When the (V(N) + Ge(Al)) complex in AlN (charge +1, spin 1/2, about Cs symmetry, nucleus: Al with 4 N at 1.88 to 1.90 Å, 6.17 Å from the atom with the most spin, mean of 2 alike) is calculated with PBEsol on HSE06 geometries, the ²⁷Al C_Q is 1.48 MHz and the Voronoi atomic spin population ρ is 0.006 electrons. We ran PBEsol on HSE06 geometries on the (Si(Al) + Mg(Al)) complex in α-Al2O3 (charge +1, spin 1/2, about C1 symmetry, nucleus: Al with 6 O at 1.83 to 1.98 Å, 1.87 Å from the atom with the most spin) and found that its ²⁷Al C_Q is -2.56 MHz and its Voronoi atomic spin population ρ is -0.004 electrons.